Simulation summary

## Ta2Nb2Pt [Cm], +2.4% uniaxial strain along [010]
PBEsol results
lowest zone-center optical phonon frequency (negative if imaginary): 100.5 cm⁻¹

## rhombohedral Ta2PtCu3 [R-3m]
HSE06 results
near-Fermi-level density of states (DOS, window half-width ≈ 0.2 eV): 0.592 states/eV per atom

## Ti2NbC [C2/m]
HISS results
lowest zone-center optical phonon frequency (negative if imaginary): 47.69 cm⁻¹

## orthorhombic Fr2CuAgO4 [Amm2], uniaxially strained by +3% along [100], zero transverse strain
r²SCAN results
remark: without LO-TO splitting
highest Γ-point phonon frequency: 614 cm⁻¹

## tetragonal LaAuN [P4/nmm]
PBEsol results
remark: without LO-TO splitting
highest Γ-point phonon frequency: 432 cm⁻¹

## orthorhombic La3SbBi2 [Immm]
WC results
volume: 34.8 A^3/atom

## rhombohedral Ti2Pt2GeSi [R3m]
TASK results
effective mass of electrons: 0.58 m_e

## monoclinic ZnCdSn3O8 [Cm]
MACE-MPA-0 (machine-learned potential) results
bulk modulus B_0: 113 GPa